Calculated properties

rev-vdW-DF2 predicts that the band of the torsion of OH bonded to Si (the 3rd highest in wavenumber of 3 such; one mode per cell) at the reacting site after the step O-H* + SiMe2(NMe2)2 → O-SiMe(NMe2)2* + CH4 on α-cristobalite SiO2(101) with 4.9 single silanols per nm² (1.6 nm² cell) (remark: not checked against measurements; the product may have lower forms; less sure, as it couples to atoms that were held) has an IR intensity per cell from the dynamic dipole normal to the surface of 1.5 km/mol.
rev-vdW-DF2 gives the band of the symmetric Mo-O stretch of O bonded to Mo (one mode per cell) at the reacting site after the step N-H* + MoO2Cl2 → N-MoO2Cl* + HCl on NH₂/H-terminated Si(100)-(2×1) (one of each per dimer, all NH₂ on the same side of the dimer row) (simulation cell of 1.2 nm²) (remark: not checked against measurements; the product may have lower forms) an IR intensity per cell from the dynamic dipole normal to the surface of 1.3 km/mol.
DFT-PBEsol predicts that the band of the torsion of OH bonded to Hf (3 modes per cell) on hydroxylated monoclinic HfO2(-111), with 2.3 terminal OH, 2.3 bridging OH and 2.3 H2O per nm² (1.3 nm² cell) (remark: not checked against measurements; rough, from few k-points) has an in-plane IR intensity per cell (x + y) of 100 km/mol.
r²SCAN+rVV10 gives the band of the bend of OH bonded to two Al (mixed with the bend of OH bonded to two Al and Hf; the highest in wavenumber of 4 such; one mode per cell) at the reacting site after the step O-H* + Hf(MeCp)2Me(OMe) → O-Hf(MeCp)2(OMe)* + CH4 on hydroxylated α-Al₂O₃(0001) surface with 15.3 bridging OH groups per nm² (simulation cell of 1.4 nm²) (remark: not checked against measurements; the product may have lower forms) an IR intensity per cell from the dynamic dipole normal to the surface of 1.9 km/mol.